DFT results

1. LaMg3(111) deposited on RaF2(111): r2SCAN+rVV10 (remark: this method failed a lab check: work of separation) work per unit area to separate the interface into two free surfaces 0.77 J/m^2
2. YSb(100) deposited on ZnF2(100): r2SCAN+rVV10 (remark: this method failed a lab check: work of separation) work per unit area to separate the interface into two free surfaces 1.03 J/m^2
3. δ-NbN(100) deposited on CuGaO2(01-12): r2SCAN+rVV10 (remark: this method failed a lab check: work of separation) work per unit area to separate the interface into two free surfaces 2.01 J/m^2
4. Fd-3m Ge(100) on P-4m2 HgCdTe2(001) [zincblende (100)]: r2SCAN+rVV10 work per unit area to separate the interface into two free surfaces 0.73 J/m^2, minimum distance across the interface d_min 2.54 Å, interface dipole potential step ΔV 0.17 eV
5. R-3m MoB2(01-12) on Fm-3m Rb2SnCl6(111): r2SCAN+rVV10 (remark: this method failed a lab check: work of separation) work per unit area to separate the interface into two free surfaces 1.31 J/m^2
6. MgAs4(100) deposited on trigonal Si3N4(10-10): r2SCAN+rVV10 work per unit area to separate the interface into two free surfaces 1.19 J/m^2, minimum distance across the interface d_min 1.97 Å, interface dipole potential step ΔV -0.86 eV
7. TaC(100) deposited on LiRhO2(0001): r2SCAN+rVV10 (remark: this method failed a lab check: work of separation) work per unit area to separate the interface into two free surfaces 0.82 J/m^2
8. Au(111) deposited on PtCoO2(0001): r2SCAN+rVV10 work per unit area to separate the interface into two free surfaces 3.89 J/m^2, minimum distance across the interface d_min 2.83 Å, V_CPD 0.13 eV
9. SrSn(010) deposited on Nb2AlC(0001): r2SCAN+rVV10 work per unit area to separate the interface into two free surfaces 1.83 J/m^2, minimum distance across the interface d_min 2.75 Å, V_CPD -2.70 eV
10. CaSc2O4(100) deposited on Hf2N2S(0001): r2SCAN+rVV10 work per unit area to separate the interface into two free surfaces 0.99 J/m^2, minimum distance across the interface d_min 2.00 Å, interface dipole potential step ΔV -2.05 eV
11. Pm-3m Pd3Sn(100) on I-42m Cu2WS4(001): r2SCAN+rVV10 (remark: this method failed a lab check: work of separation) work per unit area to separate the interface into two free surfaces 1.55 J/m^2
12. RbLuO2(0001) deposited on BaMg2As2(0001): r2SCAN+rVV10 work per unit area to separate the interface into two free surfaces 0.18 J/m^2, minimum distance across the interface d_min 3.47 Å, interface dipole potential step ΔV -1.24 eV
13. InTe(111) deposited on ScAl3(111): r2SCAN+rVV10 work per unit area to separate the interface into two free surfaces 1.20 J/m^2, minimum distance across the interface d_min 2.78 Å, V_CPD -0.21 eV
14. hexagonal BN(0001) deposited on AlGaN2(010) [wurtzite (10-10)]: r2SCAN+rVV10 work per unit area to separate the interface into two free surfaces 0.44 J/m^2, minimum distance across the interface d_min 1.69 Å, interface dipole potential step ΔV 0.04 eV
15. Nb2AlC(0001) deposited on TiSi2(010) [Cmcm]: r2SCAN+rVV10 work per unit area to separate the interface into two free surfaces 4.70 J/m^2, minimum distance across the interface d_min 2.56 Å, V_CPD -0.48 eV
16. Sb2Te3(0001) deposited on Bi2Se3O10(11-1): r2SCAN+rVV10 work per unit area to separate the interface into two free surfaces 0.21 J/m^2, minimum distance across the interface d_min 2.94 Å, interface dipole potential step ΔV -0.17 eV
17. tetragonal ZrO2(001) deposited on BaCu2O2(001): r2SCAN+rVV10 work per unit area to separate the interface into two free surfaces 0.72 J/m^2, minimum distance across the interface d_min 1.82 Å, interface dipole potential step ΔV 0.16 eV
18. hexagonal Co(0001) deposited on AlTaO4(010): r2SCAN+rVV10 (remark: this method failed a lab check: work of separation) work per unit area to separate the interface into two free surfaces 1.37 J/m^2
19. P42/mnm TaO2(110) on P63/mmc MnTe(0001): r2SCAN+rVV10 (remark: this method failed a lab check: work of separation) work per unit area to separate the interface into two free surfaces 1.33 J/m^2
20. NaTmS2(10-14) deposited on AgLaOS(001): r2SCAN+rVV10 work per unit area to separate the interface into two free surfaces 1.20 J/m^2, minimum distance across the interface d_min 2.48 Å, interface dipole potential step ΔV -0.16 eV
21. Na2Te(111) deposited on Li2Se(111): r2SCAN+rVV10 work per unit area to separate the interface into two free surfaces 0.29 J/m^2, minimum distance across the interface d_min 2.76 Å, interface dipole potential step ΔV -0.53 eV
22. WS2(0001) deposited on In6WO12(0001): r2SCAN+rVV10 work per unit area to separate the interface into two free surfaces 0.37 J/m^2, minimum distance across the interface d_min 3.01 Å, interface dipole potential step ΔV -0.21 eV
23. Y(0001)/Ta2C(01−11) (anti-CdI2 structure) stack: r2SCAN+rVV10 reversible work per unit area to separate the interface into two free surfaces 2.99 J/m^2, W_ad (capped at 2γ_metal) 2.42 J/m^2, Young contact angle θ_Y 0 °, separation between the metal and substrate slabs 2.47 Å
24. Ba(110)/B-terminated VB2(0001) (aluminium diboride structure) stack: r2SCAN+rVV10 reversible work per unit area to separate the interface into two free surfaces 2.89 J/m^2, W_ad (capped at 2γ_metal) 0.80 J/m^2, Young contact angle θ_Y 0 °, separation between the metal and substrate slabs 2.39 Å